Simulation summary

* gas-phase dissociation BH2(NMe3)⁺ → BH2 + NMe3⁺: ωB97M-V//ωB97X-D3(BJ) (remark: not checked against measurements) dissociation energy at 0 K 4.33 eV
* bare TiN(100), tricarbonyl(2,3-dimethylbutadiene)ruthenium adsorbed on a full inhibitor layer of butanethiol (bound by BuSH → C4H9S* + ½ H2; 5.6 per nm²), less one molecule per cell,, 1.78 nm² cell: rev-vdW-DF2//r2SCAN+rVV10 (remark: not checked against measurements; its electronic state is in doubt; the reference layer relaxed to a lower form) ΔE_ads for the molecularly adsorbed state (negative = stable) -0.39 eV
* orthorhombic ordered Hf0.5Zr0.5O2 (Cmmm), Si atom occupying an O lattice site (SiO), Wyckoff site 4g with 1 Hf and 2 Zr neighbors at an average distance of 2.10 Å: HSE06 shortest Si–O separation, defect charge +6 1.63 angstrom, distance of the Si atom from the lattice site, charge +6 1.85 angstrom, shortest Si–O separation, defect charge +4 1.69 angstrom, distance of the Si atom from the lattice site, charge +4 1.74 angstrom, shortest Si–O separation, defect charge 0 1.77 angstrom, distance of the Si atom from the lattice site, charge 0 1.05 angstrom
* gas-phase dissociation SiCl2(OiPr) → SiCl2 + OiPr: ωB97M-V//ωB97X-D3(BJ) (remark: not checked against measurements) BDE(0 K) 2.95 eV
* the reaction cyclo[C(CCH2)CHCHCHCH]* → cyclo[C(CCH)CHCHCHCH]* + H* on Al/Ir-terminated IrAl(110): harmonic transition-state theory on r2SCAN+rVV10//rev-vdW-DF2 (remark: the same calculation in rev-vdW-DF2 missed its lab check on barriers) log10(k_1/s⁻¹), forward step, T = 200 °C 6.9, log10(k_1/s⁻¹), forward step, T = 300 °C 7.9, log10(k_1/s⁻¹), forward step, T = 400 °C 8.7, log10 of the reverse rate coefficient in s⁻¹ per surface site at 300 °C, for unit coverages of the reacting species 5.0, log10 of the reaction probability per gas-surface collision at 300 °C 0.0
* InGaZnO4 (P2/m), S on O's site, with its cations ordered, on the O site with 1 Ga + 3 In neighbours at a mean 2.15 Å, net spin 0 μB at charge +6 and 1 μB at charge +5, in a metastable form at charge +6: HSE06 (remark: it has rearranged away from the named sites; the same atoms are lower as another defect; one charge is never the lowest (negative U); an unsure charge correction; the carrier changes its orbital on the way; from an extrapolated curve; such barriers missed their lab check, and real ones can be far lower) ΔE_b for electron capture, q = +6 (classical, from potential energy curves along the configuration coordinate) 0.00 eV, activation barrier for capture of an electron at charge +6, Marcus model 0.01 eV, E_b (Marcus), hole capture, q = +5 0.05 eV
* wz-AlN:Ca,Ge with 8.33% Ca and 8.33% Ge as percentages of all cation sites, zero stress, one Al40Ca4Ge4N48 special quasirandom structure (SQS): HSE06 (remark: the same calculation in r2SCAN+rVV10 missed its lab check) kt2 (electromechanical coupling) 6.7 %
* hydroxylated monoclinic HfO2(-111) surface with terminal and bridging OH densities of 2.3 and 2.3 nm⁻², respectively, reaction O-H* + ZnEt2 → O-ZnEt* + C2H6 (first ligand exchange), A = 1.31 nm² per surface cell: r2SCAN+rVV10 Bader net atomic charge on the reacting Zn atom, transition state 1.02 e, Bader net atomic charge on the reacting C atom, transition state -0.38 e
* C-decorated hcp Ru (8 -9 1 5)/(4 -3 -1 -15) 86° asymmetric GB, energetically lowest configuration sampled, 7.72 solute atoms per square nanometre: RPBE (remark: not checked against measurements; the solute changed the boundary's structure; a lower structure may exist) Ē_seg per solute atom from the most stable bulk Ru site, negative if bound -1.19 eV
* tetragonal Nb5Se4 (I4/m), r2SCAN-relaxed structure: PBEsol + Boltzmann transport with a constant mean free path (remark: not checked against measurements) orbital magnetoresistance with the field perpendicular to the current (three-axis average, field × mean free path = 100 T nm) 3.4 %, orbital magnetoresistance with the field perpendicular to the current (three-axis average, field × mean free path = 1000 T nm) 77 %, longitudinal orbital magnetoresistance Δρ/ρ at Bℓ = 100 T nm, averaged over three axes 1.9 %, longitudinal orbital magnetoresistance Δρ/ρ at Bℓ = 1000 T nm, averaged over three axes 33 %
* amorphous SiOₓ with x = 1.5 (modelled as Si44O66), reaction Si-Si + HF → Si-F + H-Si of one molecule with one Si-Si bond, at one 2.33 Å bond picked for a low transition state, with the attacked Si bonded to 2 O and 2 Si, and the leaving Si to 2 O and 2 Si at angles of 101°, 111° and 122° to the bond, with the molecule beside it, before it reacts: r2SCAN+rVV10 (remark: the glass is a bond-switching model) QTAIM charge of the attacked Si center 1.73 e, leaving Si Bader charge 1.52 e, Bader charge on the F atom of the molecule -0.79 e, transferred-H Bader charge 0.75 e
* alpha-Al2O3 (R-3c), O vacancy (VO), ground-state structure at each charge state q: HSE06 (remark: not checked against measurements) defect relaxation volume in charge state +2 at E_F = E_VBM 3.9 Å^3, relaxation volume ΔV_rel of the +2 charge state, Fermi energy at the conduction band edge 20.3 Å^3, formation energy shift per percent of tensile biaxial (001) strain, q = +2, at E_F = E_V 60 meV/%, strain derivative of the defect formation energy for uniaxial stress along [100] (tensile strain positive), charge state +2, E_F at the VBM, minimum over defect orientations 10 meV/%, maximum strain derivative of the defect formation energy over orientations, uniaxial tension along [100], charge state +2, Fermi level at the VBM 26 meV/%